DFT results

Ir₂NbTiCa [I4̄m2, no. 119], substitutional Hf impurity at the Ca site, 1 out of 5; OFR2 (remark: doubtful: it includes the strain energy of another functional's geometry); substitution energy E_sub 0.86 eV
U2PN2 [P-3m1], Sb substituting for P, 1 in 6; HSE06 (remark: doubtful: it includes the strain energy of another functional's geometry); substitution energy E_sub 1.39 eV
MgHg2Zn2Te5 [R3m], Sb substituting for Hg (site 1 of 2), 1 in 8; LDA (remark: doubtful: it includes the strain energy of another functional's geometry); substitution energy E_sub 1.85 eV
Bi2FeAlO6 [R-3], Co substituting for Fe, 1 in 4; r²SCAN (remark: not the ground state); substitution energy E_sub 1.40 eV
D022 Pd₃Ta, substitutional Sn impurity at the Pd site (site 2 of 2), 1 out of 27; r²SCAN+D3(BJ)+SOC (remark: doubtful: it includes the strain energy of another functional's geometry); substitution energy E_sub 1.22 eV
Zn₄NiSc [Pmma, no. 51], substitutional La impurity at the Sc site, 1 out of 4; PBEsol; substitution energy E_sub 0.24 eV
Ca₁₁Sr [P4/mmm, no. 123], substitutional Ba impurity at the Ca site (site 3 of 5), 1 out of 22; r²SCAN; substitution energy E_sub 0.22 eV
α-tungsten monocarbide, substitutional Au impurity at the W site, 1 out of 18; OFR2 (remark: doubtful: it includes the strain energy of another functional's geometry); substitution energy E_sub 5.53 eV